At the PBEsol level, V2C in P-3m1 shows a formation energy of -0.54 eV per atom. Experimentally, V2C (phase not stated) has a formation enthalpy of -147.28 kJ/mol, or -0.50881 eV/atom (298 K).

At the r2SCAN level, InScGa2O6 in R3 shows a formation energy of -2.42 eV per atom.

According to LDA, ordered ScAl1.5Ga0.5 in #166 (remark: doubtful: it includes the strain energy of another functional's geometry) has a formation energy of -0.54 eV per atom.

At the vdW-DF-C09 level, Co2AgCu4 in C2/m (remark: doubtful: it includes the strain energy of another functional's geometry) shows a formation energy of 0.22 eV per atom.

According to PET-OMat-S+D3(BJ) (machine-learned potential), As2S2Te in #109 has a formation energy of -0.01 eV per atom.

According to LDA, FeCoSi2 in #4 (remark: doubtful: it includes the strain energy of another functional's geometry) has a formation energy of -0.72 eV per atom.

At the LDA level, ordered Sn0.25Ge0.25Si0.5O2 in #47 (remark: doubtful: it includes the strain energy of another functional's geometry) shows a formation energy of -2.42 eV per atom.

At the PBE level, Sn3S4TeSe in #156 (remark: doubtful: it includes the strain energy of another functional's geometry) shows a formation energy of -0.26 eV per atom.